Computed values

CsRbMnF4 in Pna21
functional: PBE+U
magnetic moment per atom: 0.00 μB per atom

NiPt$_{3}$ in Pm-3m, in the unit cell of Fe$_{3}$Ni
functional: r2SCAN
magnetic moment per atom: 0.18 μB per atom